DFT results

1. slab model of the orthorhombic Pca21 Hf0.5Zr0.5O2 (001) surface (free-standing, 6 cation layers), polar axis c, Hf and Zr in alternate planes, 1×2 cell, with 2 × (OH⁻ added on the positive face and H⁺ added on the negative face), doped with 1 Ti for Hf per 53 Å² cell, dopants in the middle layers: LDA on r²SCAN+rVV10 geometries (remark: not checked against measurements) solution energy relative to rutile TiO2 and monoclinic HfO2 0.245 eV per Ti
2. m-HfO2 (001) slab in vacuum (P21/c, 6 cation layers), 2×1 cell, bare, doped with 1 Ti for Hf per 53 Å² cell, dopants in the middle layers: r²SCAN+rVV10 (remark: not checked against measurements) solution energy relative to rutile TiO2 and monoclinic HfO2 0.283 eV per Ti, magnitude of the dopant-induced change in the vacuum potential step across the slab 0.01 eV
3. isolated slab with 6 metal-atom layers built from bulk P42/nmc ZrO2 in the (101) orientation, indexed on a 3.6 × 3.6 × 5.2 Å cell, bare, doped with 1 Ti for Zr per 45 Å² cell, dopants in the middle layers: PBEsol on r²SCAN+rVV10 geometries (remark: not checked against measurements) solution energy relative to rutile TiO2 and monoclinic ZrO2 0.231 eV per Ti, magnitude of the dopant-induced change in the vacuum potential step across the slab 0.02 eV